Computed values

Crystal & Space group & System & Functional & Result \\
\hline
ordered Sr$_{0.5}$Ca$_{0.5}$SnTe$_2$ & P2/m & temp. 300 K & r2SCAN+rVV10 & frequency below which phonons contribute 50% of κ$_L$ in 100 nm grains 40 cm⁻¹; frequency below which phonons contribute 90% of κ$_L$ in 100 nm grains 93 cm⁻¹ \\
SbO2 & Pna21 & - & r2SCAN & maximum longitudinal piezoelectric coefficient e$_{33}$* 0.36 C m⁻²; max. longitudinal piezo coefficient d 3.4 pC/N; highest piezoelectric d constant for shear deformation 8.8 pC/N; magnitude of the hydrostatic piezoelectric coefficient d$_h$ 2.0 pC/N; max. longitudinal piezo voltage constant g 18.0 mV m/N; largest electromechanical coupling k_t² 0.4 % \\